{"formula": "YBi15O24", "sg": "Pm", "xc": "derived from HSE06, and from the study of self-trapping (r2SCAN, with the carrier's self-interaction removed), with any spin-orbit correction", "calculated band gap, with any spin-orbit shift, less the depth of the self-trapped hole's level [eV]": 1.08}
{"formula": "ScTaN2", "sg": "R-3m", "xc": "r²SCAN", "density [g/cm³]": 9.74, "energy above competing phases [meV/atom]": 149, "cohesive energy [eV/atom]": 7.11, "states at Fermi level [per eV per atom]": 0.31}